First-principles data

| Crystal | Case | Theory | Remark | Result |
|---|---|---|---|---|
| Cu2O(100) with 5.6 bridging OH per nm² (a model of copper's native oxide) | reaction O-H* + Ru(tmm)(CO)3 → O-Ru(CO)3(tmm·H)* (Ru(tmm)(CO)3 = tricarbonyl(trimethylenemethane)ruthenium) at a full inhibitor layer of butanethiol (bound by BuSH + OH* → C4H9S* + H2O; 5.6 per nm²), less one molecule per cell,, 1.43 nm² cell, gas at 10 Pa | transition-state theory on HSE06-D3(BJ)//r2SCAN+rVV10 | not checked against measurements; from a constrained structure, not a true saddle; the final products' energy is unknown; with estimated vibrations | log10(net TOF / s⁻¹) at 150 °C, without competing reactions -52.7; log10(net TOF / s⁻¹) at 250 °C, without competing reactions -42.8; log10(net TOF / s⁻¹) at 350 °C, without competing reactions -36.0 |
| pristine Pt(111) | reaction [C5H14NSi]* + Hf(NMe2)4 → NMe2* + [C5H14NSi]Hf(NMe2)3* (Hf(NMe2)4 = tetrakis(dimethylamido)hafnium) at a full inhibitor layer of (dimethylamino)trimethylsilane (bound by SiMe3(NMe2) → SiC5H14N* + ½ H2; 1.8 per nm²), 1.67 nm² cell, gas at 10 Pa | transition-state theory on r2SCAN+rVV10 | not checked against measurements; the product can fall back, so it assumes a further step that takes 1 s; with estimated vibrations | log10(net TOF / s⁻¹) at 150 °C, without competing reactions -22.1; log10(net TOF / s⁻¹) at 250 °C, without competing reactions -21.4; log10(net TOF / s⁻¹) at 350 °C, without competing reactions -20.8 |
| pristine Ru(0001) | reaction [C4H10O3P]H* + Hf(NEtMe)4 → [C4H10O3P]Hf(NEtMe)3* + HNEtMe (Hf(NEtMe)4 = tetrakis(ethylmethylamido)hafnium) at a full inhibitor layer of butylphosphonic acid (bound by BuPO3H2 → PC4H10O3* + ½ H2; 5.7 per nm²), 1.57 nm² cell, gas at 10 Pa | transition-state theory on optB88-vdW//r2SCAN+rVV10 | not checked against measurements; a lower path may exist; from a constrained structure, not a true saddle; the final products' energy is unknown; the reference layer relaxed to a lower form; with estimated vibrations | log10(net TOF / s⁻¹) at 150 °C, without competing reactions -80.2; log10(net TOF / s⁻¹) at 250 °C, without competing reactions -66.2; log10(net TOF / s⁻¹) at 350 °C, without competing reactions -56.7 |
| pristine Mo(110) | reaction [C6H5O]* + MoCl5 → Cl* + [C6H5O]MoCl4* at a full inhibitor layer of phenol (bound by phenol → C6H5O* + ½ H2; 2.6 per nm²), 1.54 nm² cell, gas at 10 Pa | transition-state theory on optB88-vdW//r2SCAN+rVV10 | not checked against measurements; each molecule is taken to wait as the bound ion; the adsorbed precursor is ionized, so this holds only at about one per cell; the product can fall back, so it assumes a further step that takes 1 s; with estimated vibrations | log10(net TOF / s⁻¹) at 250 °C, without competing reactions -9.9; log10(net TOF / s⁻¹) at 400 °C, without competing reactions -10.8; log10(net TOF / s⁻¹) at 550 °C, without competing reactions -11.4 |